First-principles data

Compound, Space group, Case, lab value, Theory, Remark, Surface energy [J/m2]
α-cristobalite germania, #92, "(100) facet, 9.9 Å thin film", -, rSCAN, doubtful: it includes the strain energy of another functional's geometry, 0.5
ZrO2, P42/nmc, "(100) surface, 7.2 Å film", "ZrO2 (tetragonal, P42/nmc): mean surface energy = 0.9 J/m² (nanostructure, surface enthalpy, nanocrystalline samples, area from XRD crystallite size, oxide melt solution calorimetry)", PBEsol, doubtful: it includes the strain energy of another functional's geometry, 1.1
zinc-blende beryllium sulphide, -, "(110) facet, 20.7 Å thin film", -, PET-MAD-S 1.6+D3(BJ) (machine-learned potential), -, 0.9
B2 CoGa, -, "(110) facet, 10.2 Å thin film", -, MACE-MPA-0 (machine-learned potential), -, 1.5
B2 rhodium aluminide, #221, "(110) facet, 8.5 Å thin film", -, optB86b-vdW, doubtful: it includes the strain energy of another functional's geometry, 2.1
monoclinic CoAl6, #12, "(100) facet, 4.3 Å thin film", -, MACE-MPA-0 (machine-learned potential), -, 1.1
monoclinic WGeSi, #12, "(100) facet, 16.0 Å thin film", -, PBE, -, 1.9
cubic OsRhAl2, #225, "(110) facet, 12.7 Å thin film", -, r²SCAN+SOC, doubtful: it includes the strain energy of another functional's geometry, 2.5
tetragonal WCoCuAl, #99, "(110) facet, 7.9 Å thin film", -, PBEsol, -, 2.4
monoclinic GaAlO3, C2/m, "(100) surface, 17.5 Å film", -, PBEsol, -, 0.8
orthorhombic Cs2S3 (dicesium trisulfide), #36, "(100) facet, 11.4 Å thin film", -, PBE, doubtful: it includes the strain energy of another functional's geometry, 0.2
tetragonal WAlAs, #107, "(110) facet, 7.0 Å thin film", -, PET-OMat-S (machine-learned potential), -, 1.5